Computed values

We ran r2SCAN+rVV10 on hexafluorobutadiene adsorbed on GaN(0001), with NH2 on three in four of the top Ga atoms and NH3 on the rest (coverage 0.95 per nm², intact) (remark: the slab has an unscreened polarization field; at best metastable, as a reacted form is lower in r2SCAN+rVV10) and found that its shortest nonbonded distance from adsorbate C to surface N is 3.04 Å.